Computed values

compound & space group & functional & calculated least direct gap [eV] \\
\hline
Ga$_{2}$Ru & #70 & B3LYP & 1.50 \\